With transition-state theory on RPBE with r2SCAN+rVV10's prefactor, we obtain for a B adatom on W(100) (remark: the same calculation in r2SCAN+rVV10 missed its lab check on barriers) a per-path rate constant for hopping in the lowest-barrier direction at 25 °C of 1.3e-21 s⁻¹, a per-path rate constant for hopping in the lowest-barrier direction at 100 °C of 9.1e-15 s⁻¹, a per-path rate constant for hopping in the lowest-barrier direction at 250 °C of 5.9e-07 s⁻¹ and a per-path rate constant for hopping in the lowest-barrier direction at 400 °C of 0.013 s⁻¹.
With r2SCAN+rVV10//rev-vdW-DF2, we obtain for the SiH$_{2}$I adsorbate on the Si termination of NbSi$_{2}$(10$\bar{1}$2) with an existing CH$_{3}$O adlayer (7.8 CH$_{3}$O nm⁻²) (A = 1.53 nm²) (remark: the same calculation in rev-vdW-DF2 missed its lab check on clean surfaces; the surface itself rearranges; the layer rearranges into a higher form than its reference, and a lower one may exist; an adsorbed state may be short-lived) a formation energy relative to SiH$_{4}$(g), HI(g) and H$_{2}$(g) of -0.24 eV.
Calculations on the ($\mathrm{W_{Hf}}$–$\mathrm{Sc_{Hf}}$) defect complex in baddeleyite-type hafnia (charge +2, spin 1/2, about C1 symmetry, nucleus: W with 7 O at 1.85 to 2.25 Å, part of the defect, 3.66 Å from the atom with the most spin) with DD-PBE0 on HSE06 geometries yield a Voronoi atomic spin population ρ of -0.003 electrons.
With HSE06 on r2SCAN geometries, we obtain for B-site-doped BAs (F-43m) with 5.7×10²⁰ Mg atoms per cm³ (1.56% of that sublattice) (neutral dopants on a regular lattice, r2SCAN cell of the dopant-free crystal, SOC off) (remark: not checked against measurements) a number of mobile holes per impurity atom of 1 and a calculated intrinsic band gap of the host material of 1.821 eV.
With r2SCAN with HSE06 band edges, we obtain for interstitial Co in PbZrO3 (space group Pbam) (remark: a lower state may be missing; less sure for a partly filled d or f shell; a charge may not be stable; the host's gap is unsure) a trap level E$_{t}$ − E$_{v}$ (-3/-1) of 3.62 eV and a trap depth E$_{c}$ − E$_{t}$ (-3/-1) of 0.23 eV.
Calculations on a lone Sb ad-atom directly on MgO(100), with no layer in between (unreacted with the surface) with r2SCAN+rVV10 (remark: this method missed its lab check) yield an adatom binding energy E$_{b}$, free-atom reference (positive = bound) of 0.68 eV.
With r2SCAN, we obtain for an O atom (bonded to 2 Ga and 1 Zn; 3.47 Å from the defect) at an O vacancy with one H 2.2 Å away (charge -1; as H on metal; the missing O was bonded to 2 In and 1 Ga; the metals nearest to the vacant site are In at 1.4 Å, In at 1.9 Å, Ga at 2.9 Å, Zn at 3.0 Å and Ga at 3.1 Å) in a-InGaZnO$_{4}$ at a low density of 5.53 g/cm³ (remark: not checked against measurements; a learned potential made the glass; it may ionize in a larger cell; metals trap two of the electrons, and in HSE06 such forms are almost never as stable as charge +1; without the cell's charged background, about 0.2 eV higher per unit of positive charge; with the core hole its sign may differ) an initial-state chemical shift of the O 1s binding energy from its mean in the defect-free film of -0.31 eV and an initial-state O 1s core-level shift (CLS) from the same atom's binding energy in the pristine structure of 0.18 eV.
Calculations on gaseous SnH3(hmds) (name: (bis(trimethylsilyl)amido)trihydridotin) with G0W0@ωB97X-D3(BJ)//ωB97X-D3(BJ) (remark: not checked against measurements) yield a binding energy of occupied level 14, counted from the highest, with levels of like energy grouped of 16.3 eV, a binding energy of occupied level 15, counted from the highest, with levels of like energy grouped of 17.1 eV, a binding energy of occupied level 16, counted from the highest, with levels of like energy grouped of 21.9 eV, a binding energy of occupied level 17, counted from the highest, with levels of like energy grouped of 22.5 eV, a binding energy of occupied level 18, counted from the highest, with levels of like energy grouped of 22.8 eV and a binding energy of occupied level 19, counted from the highest, with levels of like energy grouped of 24.8 eV.